[PBEsol+DMFT] In3TiSn2O6 (C2/m, #12), ordered C2/m structure with 67% unlike-atom pairs: largest lasting moment of a d shell in the paramagnet = 0.579 μB, largest instantaneous moment of a d shell = 1.437 μB, mass enhancement of the quasiparticles = 1.790